Calculated properties

compound & space group & case & functional & remark & result \\
\hline
pristine TiN(100) & - & C atom (in C2H6ClSi; bonded to 3 H and Si; one of 2 alike) of reacted SiMe2Cl2 (split into C2H6ClSi (on Ti) and Cl (on Ti)), adsorption density 0.86 nm⁻² & RPBE ΔSCF on r²SCAN+rVV10 geometries & not checked against measurements; other products may be lower; the hole is probably overscreened in this small cell & core-level C 1s binding-energy shift (relative to C bonded to 3 H and Si in gaseous SiMe2Cl2, after adding the adsorbate-free surface's work function) -3.50 eV \\
monoclinic ZrO2 & P21/c & C on O's site next to Nb on Zr's site, charge +3, on the O site with 3 Zr at 2.05 to 2.16 Å, atom: C with 2 O at 1.49 to 1.50 Å, 1 Nb at 2.03 Å and 2 Zr at 2.41 to 2.81 Å, part of the defect & PBEsol ΔSCF on r²SCAN geometries & such values missed their lab check; less sure, as charge may have moved towards the hole & C 1s XPS chemical shift vs. interstitial C (q = +4) -5.31 eV \\
(101)-oriented α-cristobalite SiO$_2$ with surface concentrations of 2.4 × 10¹⁴ OSi(CH3)3/cm² and 2.4 × 10¹⁴ OH/cm² & - & C atom (in C5H5F3O2; bonded to 2 C and O) of reacted trifluoroacetylacetone (enol) (turned into C6H8F3O2 (with CH3 from the slab, on Si)), adsorption density 0.61 nm⁻² & r²SCAN ΔSCF on r²SCAN+rVV10 geometries & not checked against measurements; one of several forms of this termination; other products may be lower & core-level C 1s binding-energy shift (relative to C bonded to O and 2 C in gaseous Htfac, 1.31, 1.38 and 1.48 Å from its heavy neighbours) -2.30 eV; initial-state part of the C 1s shift (relative to C bonded to O and 2 C in gaseous Htfac, 1.31, 1.38 and 1.48 Å from its heavy neighbours) -1.62 eV; final-state (screening) part of the C 1s shift (relative to C bonded to O and 2 C in gaseous Htfac, 1.31, 1.38 and 1.48 Å from its heavy neighbours) -0.68 eV \\
4H-SiC(1$\bar{1}$00) with an overlayer of SiO$_2$ & - & C atom (bonded to 1 C at 1.51 Å and 3 Si at 1.94 to 1.98 Å; bonded to the added C; 1.1 Å into the 4H-SiC from the interface) at interstitial C (charge +1; spin moment 1 μB; 0.9 Å into the 4H-SiC from the interface) in a stack & PBEsol ΔSCF on HSE06 geometries & atoms' shifts narrowly missed their lab check; one small model of the interface; the mean of any spin-split line; includes a wider rearrangement of the stack; atoms move off their sites & ΔE$_B$(C 1s) relative to the same atom in the defect-free system 1.42 eV \\